First-principles data

At the DFT (LDA) level, a (10-10)-oriented film of GaAl<sub>5</sub>N<sub>6</sub> (thickness ≈ 9 Å, indexed as {11-20} in the underlying hexagonal cell) shows a calculated smallest direct gap of 2.813 eV.

According to DFT-PBEsol, a (110)-oriented B2 NiAl surface (10.1-Å-thick slab) has a mean distance to the nearest neighbour of 2.439 Å, a distance between the film's outermost nuclei of 8.243 Å and a shortest distance between two atoms of 2.392 Å.

At the DFT (LDA) level, neutral Cu on the Hf site in tetragonal Cu<sub>2</sub>ZnHfS<sub>4</sub> (space group I-4) (32-atom cell, chemical potentials of the pure elements) (remark: doubtful: it includes the strain energy of another functional's geometry) shows a defect formation energy of 4.6 eV.

According to DFT-r2SCAN, a (100)-oriented bct In surface (6.7-Å-thick slab) has a mean distance to the nearest neighbour of 3.194 Å, a distance between the film's outermost nuclei of 4.766 Å and a shortest distance between two atoms of 3.194 Å.